Calculated properties

According to LDA on r2SCAN+rVV10 geometries, a freestanding (001)-oriented monoclinic HfO2 (P21/c) thin film with a thickness of 6 cation layers (1 Mg_Hf and 1 V_O in a bare 2×1 cell of 53 Å², dopants in the first subsurface cation layer) (remark: not checked against measurements) has a solution energy of Mg taking up rock-salt MgO and giving off monoclinic HfO2 of 1.078 eV per Mg and a change in vacuum-level offset upon doping (face nearer the dopants minus far face) of 0.47 eV.